First-principles data

When Sr6AgPt (space group P-3, #147) is calculated with r²SCAN, the mass density is 3.804 g/cc, the mean distance to the closest neighbouring atom is 3.064 angstrom, the a-axis lattice constant is 7.583 angstrom and the cell length c is 21.79 angstrom.